First-principles data

Cd3Sb2S4Br4 (C2/m)
functional: r²SCAN+D4
calculated density: 4.91 g/cm³
energy relative to competing phases: 22 meV/atom

AcTeSe (P4/nmm)
functional: r²SCAN+rVV10
calculated density: 7.78 g/cm³
energy of cohesion: 4.92 eV per atom
total DOS at the Fermi energy: 0.167 per eV per atom

LaCoBe2 (R3m)
functional: r²SCAN+rVV10
calculated density: 5.68 g/cm³
energy of cohesion: 4.25 eV per atom
total DOS at the Fermi energy: 0.655 per eV per atom

YZn5 (P6/mmm)
functional: DFT-r2SCAN
calculated density: 6.96 g/cm³
energy relative to competing phases: -5 meV/atom
energy of cohesion: 2.26 eV per atom
total DOS at the Fermi energy: 0.30 per eV per atom